monoclinic PdYGe2 [No. 11], Hf_{Y}, substitution level 1/8; SevenNet-0 (machine-learned potential); substitution energy: 1.36 eV